First-principles data

* the Σ3 (22-1)/(001)[1-10] asymmetric tilt grain boundary in fcc Cu, pulled along its normal at 0 K with the lateral lattice held, 42-site bicrystal 2.5 Å across at its narrowest with boundaries 13 Å apart: DFT (PBEsol) (remark: not checked against measurements; too small to tell from the scatter between runs) change in the ideal tensile strength from the weaker perfect grain's (that being pulled the same way in its smallest cell) -6.2 %